Relaxed structures from a DFT study of Ba on Ga's site in GaAlAs2 (P-4m2)

They can include metastable forms and reference structures, such as a clean host or a free molecule. Learned potentials proposed many of the starting structures, and made any amorphous part.

A periodic cell (Al12As24BaGa11, charge -1), relaxed in r2SCAN:
48
Lattice="-4.0142 -8.0284 -5.6691 4.0142 -8.0284 5.6691 -8.0284 4.0142 5.6691" pbc="T T T"
Ba -4.016 -7.973 -5.107
Al -6.1 -5.921 -2.768
As -6.014 -8.02 -1.479
As -1.99 -8.016 -1.507
As -1.955 -12.145 -1.392
As -6.06 -3.947 -1.355
As -1.943 -3.91 -1.35
Ga -3.983 -8.017 -0.075
Ga -8.068 -3.974 -0.025
Ga -3.997 -3.993 -0.009
As -3.985 -10.016 1.324
As -0.019 -10.009 1.289
As -0.02 -6.05 1.304
As -8.042 -6.029 1.376
As -4.014 -6.024 1.37
As -8.059 -1.976 1.41
As -4.008 -1.977 1.387
As 0.026 -13.338 1.95
As 0.023 -2.63 1.92
Al -5.98 -10.054 2.74
Al -1.993 -10.045 2.768
Al 1.935 -10.044 2.763
Al -6.022 -6.032 2.783
Al -1.998 -6.033 2.78
Al -6.02 -1.998 2.794
Al -9.941 -6.121 2.93
Al -2.082 -2.098 2.911
Al -9.949 -1.88 2.945
As -5.901 -12.044 4.063
As 1.916 -8.048 4.061
As -6.022 -8.057 4.174
As -2.049 -8.045 4.191
As -6.026 -4.022 4.185
As -6.011 0.019 4.197
As -2.088 -4.09 4.294
Ga 0.008 -8.046 5.522
Ga -8 -8.038 5.631
Ga -4.038 -8.024 5.621
Ga -8.025 -4.011 5.616
Ga 0.001 -4.037 5.633
Ga -4.019 -0.022 5.631
Ga -4.068 -4.073 5.69
Ga -7.987 0.016 5.665
As 0.032 -6.075 7.007
As -4.044 -6.068 7.091
As -4.027 -2.023 7.052
Al -1.964 -6.02 8.425
Al -6.075 -2.036 8.424
